{"formula": "Ir12Lu11Ba (001)", "sg": "P4/mmm, No. 123", "xc": "r2SCAN", "surface energy [J/m²]": 0.4}
{"formula": "monoclinic Ga2S3", "xc": "r2SCAN+rVV10", "net spin moment [μB per atom]": 0.0}